SrYO(BO3) [Pnma] by r2SCAN => bulk modulus divided by modulus of rigidity 2.24, longitudinal wave speed c_L 6.12 km s⁻¹, v_t 3.24 km s⁻¹, mean sound speed 3.62 km s⁻¹, θ_D 451 K, minimum lattice thermal conductivity κ_min 1.2 W/(m K)
GaInZn3O6 [No. 8] by r2SCAN => bulk modulus divided by modulus of rigidity 3.12, longitudinal wave speed c_L 6.17 km s⁻¹, v_t 2.92 km s⁻¹, mean sound speed 3.29 km s⁻¹, θ_D 430 K, minimum lattice thermal conductivity κ_min 1.3 W/(m K)
CuFeSb4 [No. 10] by r2SCAN (remark: metallic, and in good metals electrons carry most of the heat) => bulk modulus divided by modulus of rigidity 2.25, longitudinal wave speed c_L 3.76 km s⁻¹, v_t 1.99 km s⁻¹, mean sound speed 2.22 km s⁻¹, θ_D 235 K, minimum lattice thermal conductivity κ_min 0.54 W/(m K)
VCu3O6 [No. 36] by r2SCAN => bulk modulus divided by modulus of rigidity 1.83, longitudinal wave speed c_L 4.81 km s⁻¹, v_t 2.70 km s⁻¹, mean sound speed 3.01 km s⁻¹, θ_D 386 K, minimum lattice thermal conductivity κ_min 1.1 W/(m K)
Cu2AuGa [Pmmn] by r2SCAN (remark: metallic, and in good metals electrons carry most of the heat) => bulk modulus divided by modulus of rigidity 3.62, longitudinal wave speed c_L 4.09 km s⁻¹, v_t 1.84 km s⁻¹, mean sound speed 2.07 km s⁻¹, θ_D 257 K, minimum lattice thermal conductivity κ_min 0.75 W/(m K)
Sc6Si2AsSe3 [No. 12] by r2SCAN (remark: metallic, and in good metals electrons carry most of the heat) => bulk modulus divided by modulus of rigidity 1.50, longitudinal wave speed c_L 6.07 km s⁻¹, v_t 3.61 km s⁻¹, mean sound speed 3.99 km s⁻¹, θ_D 434 K, minimum lattice thermal conductivity κ_min 0.98 W/(m K)
Ta2NiTe2O10 [No. 2] by r²SCAN+U => bulk modulus divided by modulus of rigidity 1.27, longitudinal wave speed c_L 4.59 km s⁻¹, v_t 2.85 km s⁻¹, mean sound speed 3.14 km s⁻¹, θ_D 402 K, minimum lattice thermal conductivity κ_min 1.1 W/(m K)
Al3CuRhNiZr3 [No. 174] by r2SCAN (remark: metallic, and in good metals electrons carry most of the heat) => bulk modulus divided by modulus of rigidity 2.08, longitudinal wave speed c_L 6.07 km s⁻¹, v_t 3.28 km s⁻¹, mean sound speed 3.66 km s⁻¹, θ_D 428 K, minimum lattice thermal conductivity κ_min 1.1 W/(m K)